First-principles data

When SrMnRhO6 [No. 149] is calculated with r2SCAN meta-GGA, the number of electrons in occupied 3d states per Mn atom is 4.8, the mean energy of the filled manganese 3d states measured from the valence band edge is -3.48 eV, the number of electrons in occupied 4d states per Rh atom is 6.5, the mean energy of the filled rhodium 4d states measured from the valence band edge is -4.74 eV, the number of electrons in occupied 2p states per O atom is 4.8 and the mean energy of the filled oxygen 2p states measured from the valence band edge is -2.98 eV.
We ran r2SCAN meta-GGA on Pd12Cu6Te [No. 148] and found that its number of electrons in occupied 5p states per Te atom is 3.8 and its tellurium 5p band centre (filled states only, Fermi level at zero) is -5.64 eV.